At the DD-PBE0 on HSE06 geometries level, a N atom occupying an O lattice site complexed with H in an interstitial position in low quartz (O<sub>2</sub>Si) (charge +1, spin 1/2, about C1 symmetry, nucleus: Si with 3 O at 1.58 to 1.59 Å and 1 N at 1.80 Å, 1.8 Å from the atom with the most spin, mean of 2 alike) shows a ∫(ρ↑ − ρ↓) dV over the atom's Voronoi cell of -0.005 electrons.